Cs2KYBr6 (Fm-3m) by GW (G0W0 from HSE06) → calculated band gap 6.96 eV
AgPt (P4/mmm, No. 123) by WC → volume 15.9 Å³ per atom